| Crystal | Symmetry | System | Functional | Remark | Activation barrier E<sub>a</sub> for NH<sub>3</sub>(ads) dissociation calculated with the RPBE functional [eV] | NH<sub>3</sub> dissociation TS energy (RPBE) [eV] | E<sub>ads</sub>(dissociated NH<sub>3</sub>, adjacent fragments, RPBE) [eV] |
|---|---|---|---|---|---|---|---|
| hexagonal Zr<sub>4</sub>SiC<sub>2</sub> | P6<sub>3</sub>/mmc, No. 194 | (0001)-oriented surface | RPBE | on (0001), next to Zr | 0.46 | -0.171 | -2.71 |